Calculated properties

formula & symmetry & system & theory & energy relative to the unstrained cell [meV/atom] & mean in-plane stress, positive in tension [GPa] \\
\hline
Al$_3$As$_2$Sb & P3m1, no. 156 & -1% (0001) biaxial strain & PET-MAD-S 1.6 (machine-learned potential) & 2.108 & -1.366 \\